First-principles data

According to r²SCAN, Rb3Sr(PO4)2 [C2/m, monoclinic] has an average QTAIM charge of Rb of 0.88 e, an average QTAIM charge of Sr of 1.68 e, an average QTAIM charge of P of 3.85 e and an average QTAIM charge of O of -1.50 e.
According to r²SCAN, Sr3Ag4In7 [C2/m, monoclinic] has an average QTAIM charge of Sr of 1.37 e, an average QTAIM charge of Ag of -0.73 e and an average QTAIM charge of In of -0.17 e.
According to r²SCAN, Ni8RhIr2 [C2/m] has an average QTAIM charge of Ni of 0.14 e, an average QTAIM charge of Rh of -0.31 e and an average QTAIM charge of Ir of -0.41 e.
At the r²SCAN level, Y5Ir4Au [P4/mmm, tetragonal] shows an average QTAIM charge of Y of 1.70 e, an average QTAIM charge of Ir of -1.77 e and an average QTAIM charge of Au of -1.40 e.
According to r²SCAN, Ca2CuAu3Al4 [P-4m2, tetragonal] has an average QTAIM charge of Ca of 1.43 e, an average QTAIM charge of Cu of -0.96 e, an average QTAIM charge of Au of -2.70 e and an average QTAIM charge of Al of 1.54 e.
At the r²SCAN level, Ni5Al [P-62m, hexagonal] shows an average QTAIM charge of Ni of -0.41 e and an average QTAIM charge of Al of 2.03 e.
At the r²SCAN level, Mg3Ga2Al [Ibam, orthorhombic] shows an average QTAIM charge of Mg of 1.49 e, an average QTAIM charge of Ga of -2.46 e and an average QTAIM charge of Al of 0.43 e.
At the r²SCAN level, Ca2TaIr3 [P6_3/mmc, hexagonal] shows an average QTAIM charge of Ca of 1.33 e, an average QTAIM charge of Ta of 1.21 e and an average QTAIM charge of Ir of -1.29 e.
According to r2SCAN+rVV10, Ba3Sn2Sb2 [C2/m, monoclinic] has an average QTAIM charge of Ba of 1.25 e, an average QTAIM charge of Sn of -0.51 e and an average QTAIM charge of Sb of -1.38 e.
According to r2SCAN+rVV10, K2NaGaBr4 [P2/m, monoclinic] has an average QTAIM charge of K of 0.83 e, an average QTAIM charge of Na of 0.88 e, an average QTAIM charge of Ga of 0.66 e and an average QTAIM charge of Br of -0.80 e.
According to r²SCAN, SrCrN2 [Cmce, orthorhombic] has an average QTAIM charge of Sr of 1.52 e, an average QTAIM charge of Cr of 1.52 e and an average QTAIM charge of N of -1.52 e.
At the r²SCAN level, MoGaGe [Fdd2, orthorhombic] shows an average QTAIM charge of Mo of 0.31 e, an average QTAIM charge of Ga of 0.06 e and an average QTAIM charge of Ge of -0.37 e.
According to r²SCAN, PdCuAuIn [F-43m, cubic] has an average QTAIM charge of Pd of -0.34 e, an average QTAIM charge of Cu of 0.15 e, an average QTAIM charge of Au of -0.50 e and an average QTAIM charge of In of 0.69 e.
According to r2SCAN+U+rVV10, CsRbMn2Cl6 [P6_3/mmc, hexagonal] has an average QTAIM charge of Cs of 0.88 e, an average QTAIM charge of Rb of 0.89 e, an average QTAIM charge of Mn of 1.45 e and an average QTAIM charge of Cl of -0.78 e.
At the r2SCAN+rVV10 level, SrZn3As3 [P63/m] shows an average QTAIM charge of Sr of 1.44 e, an average QTAIM charge of Zn of 0.47 e and an average QTAIM charge of As of -0.95 e.
According to r²SCAN, CaMgIn2 [Fm-3m, cubic] has an average QTAIM charge of Ca of 1.28 e, an average QTAIM charge of Mg of 1.42 e and an average QTAIM charge of In of -1.35 e.
At the r²SCAN level, TiFe2Pd6 [Fmmm, orthorhombic] shows an average QTAIM charge of Ti of 1.59 e, an average QTAIM charge of Fe of 0.76 e and an average QTAIM charge of Pd of -0.52 e.
At the r2SCAN+rVV10 level, ZrPoS [P3m1, trigonal] shows an average QTAIM charge of Zr of 1.87 e, an average QTAIM charge of Po of -0.68 e and an average QTAIM charge of S of -1.19 e.
At the r²SCAN level, Zr2Cu3Zn [P6_3/mmc, hexagonal] shows an average QTAIM charge of Zr of 1.20 e, an average QTAIM charge of Cu of -0.63 e and an average QTAIM charge of Zn of -0.50 e.
At the r2SCAN+rVV10 level, Cs3CdGe2Br9 [P-3m1] shows an average QTAIM charge of Cs of 0.87 e, an average QTAIM charge of Cd of 1.07 e, an average QTAIM charge of Ge of 1.02 e and an average QTAIM charge of Br of -0.63 e.
According to r2SCAN+rVV10, Sr2CdCl6 [P2_1/c, monoclinic] has an average QTAIM charge of Sr of 1.65 e, an average QTAIM charge of Cd of 1.18 e and an average QTAIM charge of Cl of -0.75 e.
At the r²SCAN level, CaAg3Zn8 [P3m1, trigonal] shows an average QTAIM charge of Ca of 1.32 e, an average QTAIM charge of Ag of -0.21 e and an average QTAIM charge of Zn of -0.09 e.
According to r²SCAN, MgZrRh2 [P4/mmm, tetragonal] has an average QTAIM charge of Mg of 1.59 e, an average QTAIM charge of Zr of 1.61 e and an average QTAIM charge of Rh of -1.60 e.
At the r2SCAN+U level, Ca3W2Si3O12 [Ia-3d, cubic] shows an average QTAIM charge of Ca of 1.63 e, an average QTAIM charge of W of 2.07 e, an average QTAIM charge of Si of 3.30 e and an average QTAIM charge of O of -1.58 e.